First-principles data

- isolated neutral Fe–Au atom pair, energies in the center-of-mass system, collision at zero impact parameter, lowest state found: scalar-relativistic r²SCAN (remark: not checked against measurements) r_min(E = 1 eV) 1.824 Å, r_min(E = 3 eV) 1.740 Å, r_min(E = 10 eV) 1.577 Å, r_min(E = 30 eV) 1.363 Å, r_min(E = 100 eV) 1.097 Å, r_min(E = 300 eV) 0.868 Å
- isolated neutral Sr–Cd atom pair, energies in the center-of-mass system, collision at zero impact parameter, lowest state found: scalar-relativistic CCSD(T) (remark: not checked against measurements) r_min(E = 1 eV) 2.752 Å, r_min(E = 3 eV) 2.353 Å, r_min(E = 10 eV) 1.879 Å, r_min(E = 100 eV) 1.182 Å, r_min(E = 300 eV) 0.927 Å, r_min(E = 1000 eV) 0.684 Å
- isolated neutral O–S atom pair, energies in the center-of-mass system, collision at zero impact parameter, lowest state found: scalar-relativistic ωB97M-V (remark: not checked against measurements) r_min(E = 1000 eV) 0.3301 Å, r_min(E = 3000 eV) 0.1997 Å
- isolated neutral Ti–W atom pair, energies in the center-of-mass system, collision at zero impact parameter, lowest state found: scalar-relativistic ωB97M-V (remark: not checked against measurements) r_min(E = 300 eV) 0.837 Å, r_min(E = 1000 eV) 0.621 Å, r_min(E = 3000 eV) 0.445 Å
- an isolated pair of neutral Li and N atoms, lowest electronic state found, head-on collision, by centre-of-mass energy: scalar-relativistic MP2 (remark: not checked against measurements) r_min(E = 1 eV) 1.274 Å, r_min(E = 3 eV) 1.165 Å, r_min(E = 10 eV) 0.913 Å, r_min(E = 30 eV) 0.638 Å, r_min(E = 100 eV) 0.421 Å, r_min(E = 300 eV) 0.2742 Å
- an isolated pair of neutral B and Ta atoms, lowest electronic state found, head-on collision, by centre-of-mass energy: scalar-relativistic Hartree-Fock (remark: not checked against measurements) r_min(E = 1000 eV) 0.4139 Å, r_min(E = 3000 eV) 0.2697 Å
- isolated neutral B–Y atom pair, energies in the center-of-mass system, collision at zero impact parameter, lowest state found: scalar-relativistic CCSD(T) (remark: not checked against measurements) r_min(E = 1000 eV) 0.3743 Å, r_min(E = 3000 eV) 0.2274 Å
- an isolated pair of neutral Br and I atoms, lowest electronic state found, head-on collision, by centre-of-mass energy: scalar-relativistic MP2 (remark: not checked against measurements) r_min(E = 1 eV) 1.982 Å, r_min(E = 3 eV) 1.896 Å, r_min(E = 10 eV) 1.725 Å, r_min(E = 30 eV) 1.501 Å, r_min(E = 100 eV) 1.206 Å, r_min(E = 300 eV) 0.936 Å
- isolated neutral Cl–Sc atom pair, energies in the center-of-mass system, collision at zero impact parameter, lowest state found: scalar-relativistic CCSD(T) (remark: not checked against measurements) r_min(E = 1000 eV) 0.4624 Å, r_min(E = 3000 eV) 0.3013 Å
- isolated neutral Co–Bi atom pair, energies in the center-of-mass system, collision at zero impact parameter, lowest state found: scalar-relativistic LDA (remark: not checked against measurements) r_min(E = 1000 eV) 0.666 Å, r_min(E = 3000 eV) 0.4881 Å
- an isolated pair of neutral I and Lu atoms, lowest electronic state found, head-on collision, by centre-of-mass energy: scalar-relativistic MP2 (remark: not checked against measurements) r_min(E = 1 eV) 2.050 Å, r_min(E = 3 eV) 1.976 Å, r_min(E = 10 eV) 1.810 Å, r_min(E = 30 eV) 1.577 Å, r_min(E = 100 eV) 1.265 Å, r_min(E = 300 eV) 0.995 Å
- isolated neutral Be–Ta atom pair, energies in the center-of-mass system, collision at zero impact parameter, lowest state found: scalar-relativistic CCSD(T) (remark: not checked against measurements; lacks spin-orbit coupling, which matters here) r_min(E = 1 eV) 1.849 Å, r_min(E = 3 eV) 1.616 Å, r_min(E = 10 eV) 1.312 Å, r_min(E = 30 eV) 1.044 Å, r_min(E = 100 eV) 0.792 Å
- isolated neutral Mg–Ga atom pair, energies in the center-of-mass system, collision at zero impact parameter, lowest state found: scalar-relativistic MP2 (remark: not checked against measurements) r_min(E = 1 eV) 2.112 Å, r_min(E = 3 eV) 1.861 Å, r_min(E = 10 eV) 1.494 Å, r_min(E = 30 eV) 1.172 Å, r_min(E = 100 eV) 0.890 Å, r_min(E = 300 eV) 0.675 Å
- isolated neutral Ga–Ba atom pair, energies in the center-of-mass system, collision at zero impact parameter, lowest state found: scalar-relativistic r²SCAN (remark: not checked against measurements) r_min(E = 1 eV) 2.231 Å, r_min(E = 3 eV) 2.047 Å, r_min(E = 10 eV) 1.763 Å, r_min(E = 30 eV) 1.475 Å, r_min(E = 100 eV) 1.156 Å, r_min(E = 300 eV) 0.899 Å
- isolated neutral Na–Ba atom pair, energies in the center-of-mass system, collision at zero impact parameter, lowest state found: scalar-relativistic r²SCAN (remark: not checked against measurements) r_min(E = 1000 eV) 0.525 Å, r_min(E = 3000 eV) 0.3517 Å
- an isolated pair of neutral Ru and Re atoms, lowest electronic state found, head-on collision, by centre-of-mass energy: scalar-relativistic MP2 (remark: not checked against measurements; lacks spin-orbit coupling, which matters here) r_min(E = 30 eV) 1.368 Å
- isolated neutral K–Cu atom pair, energies in the center-of-mass system, collision at zero impact parameter, lowest state found: scalar-relativistic CCSD(T) (remark: not checked against measurements) r_min(E = 1 eV) 1.875 Å, r_min(E = 3 eV) 1.698 Å, r_min(E = 10 eV) 1.442 Å, r_min(E = 30 eV) 1.199 Å, r_min(E = 100 eV) 0.926 Å, r_min(E = 300 eV) 0.704 Å
- isolated neutral N–Hg atom pair, energies in the center-of-mass system, collision at zero impact parameter, lowest state found: scalar-relativistic r²SCAN (remark: not checked against measurements) r_min(E = 1000 eV) 0.4795 Å, r_min(E = 3000 eV) 0.3208 Å
- isolated neutral Se–Ir atom pair, energies in the center-of-mass system, collision at zero impact parameter, lowest state found: scalar-relativistic Hartree-Fock (remark: not checked against measurements) r_min(E = 300 eV) 0.924 Å, r_min(E = 1000 eV) 0.683 Å, r_min(E = 3000 eV) 0.505 Å
- an isolated pair of neutral F and Co atoms, lowest electronic state found, head-on collision, by centre-of-mass energy: scalar-relativistic ωB97M-V (remark: not checked against measurements) r_min(E = 1000 eV) 0.3935 Å, r_min(E = 3000 eV) 0.2487 Å
- isolated neutral La–Tl atom pair, energies in the center-of-mass system, collision at zero impact parameter, lowest state found: scalar-relativistic CCSD(T) (remark: not checked against measurements) r_min(E = 300 eV) 1.050 Å, r_min(E = 3000 eV) 0.581 Å
- isolated neutral Li–Tc atom pair, energies in the center-of-mass system, collision at zero impact parameter, lowest state found: scalar-relativistic r²SCAN (remark: not checked against measurements; r2SCAN's free Tc atom has a configuration that isn't the lowest in CCSD(T)) r_min(E = 1 eV) 1.722 Å, r_min(E = 3 eV) 1.480 Å, r_min(E = 10 eV) 1.195 Å, r_min(E = 30 eV) 0.958 Å, r_min(E = 100 eV) 0.705 Å
- isolated neutral Sn–Ta atom pair, energies in the center-of-mass system, collision at zero impact parameter, lowest state found: scalar-relativistic LDA (remark: not checked against measurements) r_min(E = 300 eV) 0.979 Å, r_min(E = 1000 eV) 0.736 Å, r_min(E = 3000 eV) 0.543 Å
- an isolated pair of neutral Cr and Cu atoms, lowest electronic state found, head-on collision, by centre-of-mass energy: scalar-relativistic ωB97M-V (remark: not checked against measurements) r_min(E = 1 eV) 1.787 Å, r_min(E = 3 eV) 1.659 Å, r_min(E = 10 eV) 1.437 Å, r_min(E = 30 eV) 1.198 Å, r_min(E = 100 eV) 0.941 Å, r_min(E = 300 eV) 0.720 Å